DFT results

Task: estimate the ωB97M-V/C-PCM//B3LYP-D4 result for the aqueous cleavage of the Ge-Si bond of GeH2(OH)-SiH3 (a cluster model of SiGe) by NH2O⁻ (3 further explicit waters, etchant at 1 mol/L, associative path) (remark: this method missed its lab check; the change with temperature is unreliable; ωB97M-V's barriers for Ge and SiGe are far above those from measured etch rates).
Answer: base-10 logarithm of the per-bond Eyring rate in s⁻¹ at 80 °C and an etchant concentration of 1 mol L⁻¹ 0.8

Task: estimate the rev-vdW-DF2 result for the band of the C-H stretch of CH3 bonded to N (the 2nd highest in wavenumber of 3 such; 2 modes per cell) at the reacting site after the step SiMe3(NMe2) → SiMe3* + NMe2* on bare MgO(100) (1.4 nm² cell) (remark: such values missed their lab check in r2SCAN+rVV10; the product may have lower forms).
Answer: intensity-weighted average harmonic wavenumber 2775 cm-1